Simulation summary

Fe₃Sc₂Si (space group P6₃/mmc) | PBEsol | resistivity at 300 K (a): 69 μΩ cm | resistivity at 300 K (c): 62 μΩ cm
TlCuSO₅H (space group P2₁/m) | r2SCAN+rVV10 | nearest neighbours (H–O): 0.97 Å | nearest neighbours (S–O): 1.47 Å | nearest neighbours (Cu–O): 1.89 Å | nearest neighbours (Tl–O): 2.57 Å
Sm₂OSeF₂ (space group P6₃/m) | r2SCAN | strongest infrared line: 436 cm-1 | strongest infrared line's intensity: 696 km/mol | total infrared intensity: 3010 km/mol | highest polar longitudinal frequency: 521 cm-1
ordered Hf₀.₅Zr₀.₅S₃ (space group Pm) | r2SCAN+rVV10 | energy above hull: 0.0 meV/atom | cohesive energy: 5.31 eV/atom | density: 4.64 g/cm³ | formation energy with spin-orbit coupling: -1.414 eV/atom